According to r2SCAN, vacancy-assisted sodium migration in Re (rhenium) in P63/mmc (on Re's site, paired with a vacancy of Re) has a q_Bader(Na) at the transition state of 0.73 e, a magnetic moment of Na at the transition state of 0 μ_B, a relaxation volume at the saddle point of -0.2 Å3 and a minimum Na-Re distance at the transition state of 2.73 Å.